First-principles data

When Sr2Au2Bi (Immm) is calculated with r2SCAN+rVV10, the theoretical band gap Eg is 0.00 eV.
When Ca2InGaO5 (Cmc21, no. 36) is calculated with hybrid DFT (HSE06), the theoretical band gap Eg is 4.08 eV.